Calculated properties

| Formula | Case | Functional | Remark | Result |
|---|---|---|---|---|
| hydroxylated (101) face of α-cristobalite SiO2 with 4.9 OH nm⁻² present as single silanols | band of the Si-O stretch of OH bonded to Si (mixed with the bend of OH bonded to Si; motion of the slab's own bonds; the lower in wavenumber of 2 such; 3 modes per cell) at the reacting site after the step O-MoOCl3* + H → O-MoOCl2* + HCl (earlier: MoOCl4 binds at O-H and loses Cl as HCl), 1.6 nm² cell | DFT (PBEsol) | the product may have lower forms | bond length averaged over the stretching bonds 1.639 angstrom |
| NH2/NH-terminated β-Si3N4(0001) (6.0 NH2 nm⁻², 6.0 NH nm⁻²) | band of the antisymmetric N-H stretch of weakly hydrogen-bonded NH2 bonded to Hf and Si (one mode per cell) at the reacting site before the step N-HfCl2(NH2)* + NH3 → N-HfCl(NH2)2* + HCl (earlier: HfCl4 binds at N-H and loses Cl as HCl, then NH3 replaces the grafted group's Cl with NH2, releasing HCl), 1.5 nm² cell | r2SCAN+rVV10 | - | bond length averaged over the stretching bonds 1.012 angstrom; Cartesian harmonic force constant k coupling the two atoms along their bond 41.5 eV/Å²; hydrogen-to-nitrogen distance in the hydrogen bond 2.37 angstrom |
| pristine Si(001)(2×1) | band of the Ge-H stretch of GeH3 bonded to Si (the lower in wavenumber of 2 such; one mode per cell) at the reacting site after the step GeH4(g) → GeH3* + H* (at the two atoms of one dimer (bare Si and bare Sn)), 2.4 nm² cell | DFT (PBEsol) | the product may have lower forms | bond length averaged over the stretching bonds 1.543 angstrom |
| hydroxylated MgO(111), with 13.1 bridging OH per nm² | band of the C-H stretch of CH3 bonded to N (the highest in wavenumber of 3 such; 3 modes per cell) at the reacting site after the step O-H* + Hf(NMe2)4 → O-Hf(NMe2)3* + HNMe2, 0.9 nm² cell | rev-vdW-DF2 | the product may have lower forms | bond length averaged over the stretching bonds 1.102 angstrom |
| Ru(0001), with a quarter layer of O in hcp hollows (2×2) | band of the antisymmetric C-H stretch of CH3 bonded to Ru (2 modes per cell) at the reacting site after the step Pt(MeCp)Me3 → Pt(MeCp)Me2* + Me*, 1.0 nm² cell | r2SCAN+rVV10 | the product may have lower forms | bond length averaged over the stretching bonds 1.094 angstrom; Cartesian harmonic force constant k coupling the two atoms along their bond 29.9 eV/Å² |